crystal & symmetry & theory & enthalpy of formation [eV atom⁻¹] & experiment \\
\hline
SrMn2As2 & I4/mmm & r2SCAN+rVV10 & -0.93 & - \\
Zn₂MgN₂ & P3̄m1, No. 164 & DFT (r2SCAN) & -0.32 & - \\
Ir₂MnTc & Pmma, No. 51 & DFT (PBEsol) & -0.27 & - \\
PtBaH₆ & R3̄m, No. 166 & DFT (r2SCAN) & -0.47 & - \\
InSc & P4/mmm, No. 123 & DFT (r2SCAN) & -0.56 & - \\
Pt₃Pd₂NiFe₂ & Pmmm, No. 47 & DFT (r2SCAN) & -0.23 & - \\
chalcopyrite ZGP & - & r2SCANh & -0.30 & formation enthalpy -96.7 kJ/mol \\
NaSr & Cmcm & DFT (PBE) & 0.03 & - \\
IrUCP & P4/nmm, No. 129 & DFT (r2SCAN) & -0.54 & - \\
muriate of potash (KCl) & - & r2SCAN+rVV10 & -2.29 & formation enthalpy -436.75 kJ/mol, or -2.2633 eV/atom (298.15 K) \\
NbGaAl2 & I-4m2 & DFT (r2SCAN) & -0.44 & - \\
W₂Sr₂BaO₉ & R3̄m, No. 166 & DFT (r2SCAN) & -2.89 & - \\
lithium nickel vanadate (LiNiVO₄) & Imma, No. 74 & r2SCAN+U & -2.13 & - \\
loellingite iron diarsenide & - & DFT (r2SCAN) & -0.13 & formation enthalpy -44 kJ/mol (orthorhombic) \\
AlWO4 & C2/m & DFT (PBE) & -2.45 & - \\
Au₃Rb₃As₂ & R3̄m, No. 166 & DFT (r2SCAN) & -0.58 & - \\
1T-niobium disulphide & - & r2SCAN+rVV10 & -1.18 & NbS2 (phase not stated): formation enthalpy -356 kJ/mol, or -1.23 eV/atom (298.15 K) \\
LaRh2As2 & I4/mmm & DFT (r2SCAN) & -0.99 & - \\
Mg₂Pb₅Te₂I₁₀ & P3̄m1, No. 164 & r2SCAN+rVV10 & -0.81 & - \\
Th₄Lu₄La₃ & I4/mmm, No. 139 & DFT (r2SCAN) & 0.04 & - \\
Ga₃Ag₂Cl₁₃ & Cm, No. 8 & r2SCAN+D4 & -1.08 & - \\
SnGeTe₂ & R3̄m, No. 166 & r2SCAN+rVV10 & -0.14 & - \\
LuFeGa5 & P4/mmm & DFT (r2SCAN) & -0.36 & - \\
PtKSi₂ & R3̄m, No. 166 & r2SCAN+rVV10 & -0.35 & - \\